First-principles data

TASK on r²SCAN geometries run on arsenic-doped P6₃mc ZnO with 1.39% substitution on the zinc sublattice (5.9×10²⁰ dopant atoms/cm³), neutral dopant superlattice, lattice fixed at the undoped r2SCAN value, Cs site, without SOC (remark: the same calculation in HSE06 missed its lab check; another form is close in energy, and other methods may prefer it) finished: computed electron-induced band gap change in the pristine host (jellium model, equal carrier density) = -0.029 eV, increase in the absorption threshold energy on adding the same number of electrons to the undoped host in jellium = 0.857 eV, optical effective mass for the same electron doping modelled by a uniform neutralising background instead of dopants = 0.397 m₀, bare plasma energy of the jellium-doped host at the same electron density = 1.43 eV
LAK on r²SCAN geometries run on H-doped anatase TiO2 (I41/amd) with 1.56% of the O sites substituted (9.1×10²⁰ cm⁻³), periodic charge-neutral doping, pristine r2SCAN lattice constants, SOC not included (remark: the same calculation in HSE06 missed its lab check) finished: computed electron-induced band gap change in the pristine host (jellium model, equal carrier density) = 0.041 eV, optical effective mass for the same electron doping modelled by a uniform neutralising background instead of dopants = 0.906 m₀, bare plasma energy of the jellium-doped host at the same electron density = 1.18 eV